compound, case, method, remark, result
(101) surface of α-cristobalite SiO₂ with 4.9 Q³ silanols/nm², "band of the rock of CH3 bonded to N (mixed with the antisymmetric N-C stretch of CH3 bonded to N; the 2nd highest in wavenumber of 3 such; one mode per cell) at the reacting site before the step O-Hf(C5H5)(NMe2)(OH)* + H2O → O-Hf(C5H5)(OH)2* + HNMe2 (earlier: HfCp(NMe2)3 binds at O-H and loses NMe2 as HNMe2, then H2O replaces the grafted group's NMe2 with OH, releasing HNMe2), 1.6 nm² cell", DFT-PBEsol, not checked against measurements, "infrared intensity (per cell, field normal to the surface) 1.4 km/mol"
wurtzite AlN, "pair made of a native nitrogen interstitial and aluminum-site zirconium, charge +1, spin 1/2, about C1 symmetry, nucleus: N with 1 N at 1.34 Å, 1 Al at 1.79 Å and 1 Zr at 2.06 Å, part of the defect and with the most spin", PBEsol on HSE06 geometries, -, isotropic ¹⁴N hyperfine coupling a 13.1 MHz; axial ¹⁴N hyperfine coupling b (A∥ = a + 2b) 26.0 MHz; quadrupole coupling eQVzz/h of ¹⁴N -3.72 MHz; net spin on the atom (in its Voronoi cell) 0.507 electrons
Si–O bond cleavage in Si(OH)F₂-OSiH₃ (a cluster model of SiO₂) by OH⁻ in aqueous solution, "2 further explicit waters, etchant at 1 mol/L, associative path", B3LYP-D4/C-PCM, this method missed its lab check, Gibbs energy rise at 25 °C (between the two points that set ωB97M-V's barrier) 49.6 kJ/mol
CH₃CH₂I* → C₂H₅* + I* on Mo(110) already carrying 10.7 × 10¹⁴ CO/cm², 1.12 nm² cell, optB88-vdW//rev-vdW-DF2, the same calculation in rev-vdW-DF2 missed its lab check on clean surfaces' barriers, "activation barrier from the adsorbed reactant 0.99 eV; reverse activation barrier from the separately adsorbed products 1.58 eV; energy of the transition state relative to the gas-phase reactant 0.64 eV; energy of the transition state less that on the clean surface, both relative to the gas 1.78 eV"
"Cl-doped MgZnO₂ (Pmc2₁), 3.12% Cl_O, 1.3×10²¹ cm⁻³", "ordered alloy, periodic array of neutral dopants, site beside 2 Mg and 2 Zn, at the undoped r2SCAN lattice, site symmetry m, no spin-orbit coupling", TASK on r²SCAN geometries, "the same calculation in HSE06 missed its lab check; another form is close in energy, and other methods may prefer it", rise of the absorption edge (undoped host with as many electrons in rigid bands) 1.032 eV; optical effective mass (undoped host with as many electrons in rigid bands) 0.515 m_e; unscreened plasma energy (undoped host with as many electrons in rigid bands) 1.88 eV
surface obtained by adding 14.5 H atoms per nm² to bare Al(111), "recoil ejection of AlH from the surface, kick along the outward normal to the group AlH as a whole, which has 3 Al-H bonds to the surface and whose Al lies 1.58 Å below the highest atom, 0.83 nm² cell at 0 K, one trajectory after a recoil of 4.146 eV, the departing fragment being the kicked atoms with any ligands that hung on them, less any that have broken away", r²SCAN molecular dynamics, -, force pulling the departing fragment back (at 116.72 fs) 0.94 eV/Å; force pulling the departing fragment back (at 141.55 fs) 0.39 eV/Å
m-ZrO₂, "pair made of oxygen-site nitrogen and oxygen-site carbon, charge +2, spin 1/2, on the O site with 3 Zr at a mean 2.09 Å and the O site with 3 Zr at a mean 2.09 Å, about C1 symmetry, nucleus: N with 1 C at 1.23 Å and 3 Zr at 2.28 to 2.66 Å, part of the defect, 1.23 Å from the atom with the most spin", DFT-HSE06, -, isotropic ¹⁴N hyperfine coupling a -0.10 MHz; axial ¹⁴N hyperfine coupling b (A∥ = a + 2b) 9.91 MHz; quadrupole coupling eQVzz/h of ¹⁴N 2.23 MHz; field-gradient asymmetry η 0.89; net spin on the atom (in its Voronoi cell) 0.203 electrons; net s spin on the atom (in its PAW sphere) 0.002 electrons
c-BN, "boron-site tungsten, neutral, 1 unpaired electron", r²SCAN + T-matrix, not checked against measurements; leaves out scattering by the defect's spin or reorientation; the force constants are rough, "lowest resonant phonon-scattering frequency (sharp or broad, from the scattering phase shifts) 2.8 THz"